Calculated properties

formula & space group & case & theory & remark & result \\
\hline
Pd2Ga3 & P-3m1 & - & DFT (r2SCAN) & - & density of states within about 0.4 eV of the Fermi level 0.256 states/eV per atom \\
OsRuN$_4$ & P2/m & m/n superlattice, m = 1, n = 1 & HSEsol & - & density of states within about 0.4 eV of the Fermi level 0.184 states/eV per atom \\
Zr4RuRh3 & Amm2 & - & DFT (LDA) & - & density of states within about 0.4 eV of the Fermi level 0.525 states/eV per atom \\
Ga$_3$AsSb$_2$ & F222 & - & HSE12 & - & density of states within about 0.4 eV of the Fermi level 0.313 states/eV per atom \\
MnCoFe$_6$Pd$_2$Ni$_2$ & Pm & m/n superlattice, m = 1, n = 1 & DFT (r2SCAN) & - & density of states within about 0.4 eV of the Fermi level 0.740 states/eV per atom; spin polarisation near the Fermi level -60.80 %; largest spin moment on one atom 3.315 μB \\
PrFeGe2 & Cmcm & - & mBEEF & - & density of states within about 0.4 eV of the Fermi level 1.149 states/eV per atom; spin polarisation near the Fermi level 33.25 %; largest spin moment on one atom 2.099 μB \\
MnIr$_3$ & P6$_3$/mmc & - & DFT (r2SCAN) & not the ground state & density of states within about 0.4 eV of the Fermi level 1.051 states/eV per atom; spin polarisation near the Fermi level 44.92 %; largest spin moment on one atom 3.409 μB \\
SrHgBi & P6$_3$mc & - & hybrid DFT (HSE06) & doubtful & density of states within about 0.4 eV of the Fermi level 0.363 states/eV per atom; elastic constant C11 48.57 GPa; elastic constant C12 69.78 GPa; elastic constant C13 12.18 GPa; elastic constant C33 37.40 GPa; elastic constant C44 15.99 GPa \\
Cu$_2$Al & Pnma & - & DFT (PBEsol) & - & density of states within about 0.4 eV of the Fermi level 0.244 states/eV per atom \\
D022 tantalum trialuminide & - & - & hybrid DFT (HSE06) & - & density of states within about 0.4 eV of the Fermi level 0.126 states/eV per atom \\
Ti4WRu3 & P4/mmm & - & DFT (PBEsol) & - & density of states within about 0.4 eV of the Fermi level 0.539 states/eV per atom; shear modulus (Hill average) 101.7 GPa; Young's modulus (Hill average) 265.3 GPa; elastic constant C11 388.2 GPa; elastic constant C12 156.8 GPa; elastic constant C13 139.1 GPa \\
B11 TiAu & P4/nmm & - & rMS-RPBEl & - & density of states within about 0.4 eV of the Fermi level 0.557 states/eV per atom \\